PBEsol ΔSCF on r²SCAN+rVV10 geometries gives an F atom (bonded to Hf of the surface; accepting an H bond from O) of reacted NF3 (split into FNO (with O from the slab, with no bond to the surface) and 2 × F (on Hf)) on (-111)-oriented monoclinic HfO2 with a hydroxylated surface holding 2.3 terminal OH, 2.3 bridged OH and 2.3 H2O per square nanometre (surface concentration Γ = 0.76 nm⁻²) (remark: its lab check passed, but had no case like this; other products may be lower) a binding energy Eb of the fluorine 1s level with respect to the vacuum level of the surface without adsorbates (calibrated to one measured line) of 689.11 eV.